Simulation summary

Crystal; Space group; Case; Theory; Calculated band gap [eV]
CrAl2ScN; No. 123; fixed CrFe2ScN cell; PBEsol+DMFT; 0.00
Ga6AlAsSb6; Imm2; -; HSE06; 0.89